First-principles data

Calculations on C15 NaAu2 with DFT-PBEsol yield a lowest optical phonon at the zone centre (negative if imaginary) of 59.71 cm⁻¹, an electron-phonon coupling constant λ of 0.239 and an electrons' mean free path at 300 K of 18.72 nm. With PBEsol on HSE06 bands + SOC, we obtain for rutile germanium dioxide an electron mobility at 300 K (mean over directions) of 397.3 cm²/(V s), an electron mobility at 300 K (in the basal plane) of 349.6 cm²/(V s), an electron mobility at 300 K (along c) of 492.9 cm²/(V s), an electron mobility at 300 K (in the strained plane, on average) of 349.6 cm²/(V s) and an electron mobility at 300 K (normal to the strained plane) of 492.9 cm²/(V s). Calculations on VTiSi4 (vanadium titanium silicide) [F222] with PET-OMat-S (machine-learned potential) yield a formation energy of -0.52 eV/atom. With PET-MAD-S 1.6 (machine-learned potential), we obtain for zinc-blende aluminum phosphide [F-43m] ((001) in-plane biaxial strain of +1.2%) an energy relative to the unstrained cell of 2.264 meV/atom and a mean in-plane stress, positive in tension of 1.445 GPa. With DFT-PBEsol, we obtain for GaBAs2 [R3m] (remark: doubtful: the gap is so narrow that the bands may be inverted) an electron effective mass of 0.33 m_e. Calculations on intermetallic TiWMoNi [F-43m] with DFT-PBEsol yield an elastic constant C44 of 100.8 GPa, a Poisson's ratio (Hill average) of 0.351, a longitudinal speed of sound in a polycrystal of 5.459 km/s, a transverse speed of sound in a polycrystal of 2.618 km/s and an elastic Debye temperature of 361.5 K. Calculations on rock-salt calcium selenide [Fm-3m] ((001) in-plane biaxial strain of -2%) with DFT-PBEsol (remark: doubtful) yield an electron effective mass of 0.36 m_e. Calculations on BaSr3Cl8 [Pm-3m] with DFT-PBEsol yield a volume of 28.5 Å³/atom.